Gd3NCl6 [P-1]; r2SCAN+rVV10; atomic volume: 24.8 Å3/atom
KAgHgI4 [I-4]; r2SCAN+rVV10; atomic volume: 46.0 Å3/atom
KCrO2F3 [Pmm2]; r2SCAN+rVV10; magnetic moment per atom: 0.00 μB/atom
Ra2BaTeO6 [Pc]; HSE06 hybrid DFT; computed smallest direct band-gap energy Eg,dir: 4.85 eV